Calculated properties

Compound & Symmetry & Case & Functional & Remark & Highest-frequency Γ mode without LO–TO splitting [cm⁻¹] \\
\hline
In4GaAsBi4 & Imm2 & - & PET-OMat-S (machine-learned potential) & without LO-TO splitting & 173 \\
Ru2RhNiAl4 & Pmm2 & - & GGA-PBEsol & without LO-TO splitting & 406 \\
L21 Co2MnGe & - & [111] axis strained by +1.6%, remaining dimensions unchanged & HSE & without LO-TO splitting & 277 \\
AlB3N3As & Cm & - & PET-OMat-S (machine-learned potential) & without LO-TO splitting & 1360 \\
Zn5S2SeTe2 & R3m & +1.5% [1-100] uniaxial strain & GGA-PBEsol & without LO-TO splitting & 323 \\
In4NiRh2 & I4/mmm & - & HSE & without LO-TO splitting & 227 \\
Ag7Ni & Fm-3m & - & GGA-PBEsol & without LO-TO splitting & 204 \\
A15 GaV3 & - & strained +3.6% in shear between [110] and [001] & GGA-PBEsol & without LO-TO splitting & 268 \\
PdKRbBr4 & Pmmm & P = 1.5 GPa & vdW-DF2 & without LO-TO splitting & 220 \\
Sc2SeI4 & I4/mmm & - & GGA-PBEsol & without LO-TO splitting & 142 \\
CdKSbBrCl5 & P1 & - & r²SCAN & without LO-TO splitting & 240 \\
B2NAs & R3m & using the B2NP cell parameters & PET-OMat-S (machine-learned potential) & without LO-TO splitting & 1149 \\
La2Ni3Ge & P-6m2 & +1% biaxial strain in the (0001) plane & r²SCAN & without LO-TO splitting & 226 \\
Al4NbLu & F-43m & - & optB88-vdW & without LO-TO splitting & 477 \\
InNiPdCd & F-43m & - & SOGGA11 & without LO-TO splitting & 153 \\
CuAu2FrSe2 & C2/m & - & GGA-PBEsol & without LO-TO splitting & 305 \\
Li2CaSe2 & P-3m1 & - & PET-OMat-S (machine-learned potential) & without LO-TO splitting & 344 \\
HfAuCuZn & F-43m & - & PET-OMat-S (machine-learned potential) & without LO-TO splitting & 148 \\
GaAlN2 & P4/nmm & at 4 GPa & r²SCAN & without LO-TO splitting & 765 \\
AlGaNP & R3m & -1% biaxial strain parallel to (0001) & r²SCAN & without LO-TO splitting & 685 \\
Ag2Te & P6_3/mmc & - & DFT-LDA & without LO-TO splitting & 123 \\
SnKH & Ama2 & - & HSE & without LO-TO splitting & 1539 \\
ordered Si0.5Sn0.5 & P6_3mc & -0.5% biaxial strain parallel to (0001) & DFT-LDA & without LO-TO splitting & 362 \\
Mg2C3 & C2/m & +1.5% biaxial strain parallel to (100) & HSE & without LO-TO splitting & 1740 \\